| Crystal | Symmetry | System | Method | Average screening-induced shift of the nickel 2p3/2 level [eV] |
|---|---|---|---|---|
| Pd3Ni2 | C2/m, #12 | element: Ni | r²SCAN | -1.13 |
| Cu3Ni2 | C2/m, #12 | element: Ni | r²SCAN | -0.48 |
| Ni2Ba3 | P-6m2, #187 | element: Ni | r²SCAN | -0.26 |